{"compound": "Ti-Mn-In compound TiMn2In", "space_group": "P4/mmm", "method": "LDA", "remark": "doubtful: it includes the strain energy of another functional's geometry", "E_f [eV per atom]": 0.05}
{"compound": "CaAuBi", "space_group": "P63/mmc", "method": "HSE06", "E_f [eV per atom]": -0.70}
{"compound": "Pb4AsSbBr2", "space_group": "P2/m", "method": "PBEsol", "E_f [eV per atom]": -0.40}
{"compound": "Ta-Pd compound Ta7Pd6", "space_group": "R-3m", "method": "MACE-MPA-0 (machine-learned potential)", "E_f [eV per atom]": -0.20}
{"compound": "LaAlO3", "space_group": "P21/m", "method": "PBEsol", "E_f [eV per atom]": -3.29, "observed": "LaAlO3 (perovskite, R-3c): formation enthalpy -1801.6 kJ/mol, or -3.7345 eV/atom (298 K)"}
{"compound": "LaAlH6 (lanthanum aluminum hydride)", "space_group": "R-3m", "method": "r2SCAN", "E_f [eV per atom]": -0.32}
{"compound": "Pb2Sn4Se5Te", "space_group": "P3m1", "method": "PBEsol", "E_f [eV per atom]": -0.45}
{"compound": "TiPt2Se4Te2", "space_group": "Cm", "method": "r2SCAN+D3(BJ)", "E_f [eV per atom]": -0.64}
{"compound": "SrCuSb (strontium copper antimonide)", "space_group": "P4/nmm", "method": "PBEsol+D3(BJ)", "E_f [eV per atom]": -0.66}
{"compound": "Sr4PBiSe", "space_group": "I4mm", "method": "r2SCAN", "E_f [eV per atom]": -1.24}
{"compound": "Mo-Rh compound MoRh8", "space_group": "I4/mmm", "method": "r2SCAN", "E_f [eV per atom]": -0.14}
{"compound": "Ru2CoPtNi2", "space_group": "P4mm", "method": "r2SCAN", "remark": "doubtful", "E_f [eV per atom]": 0.11}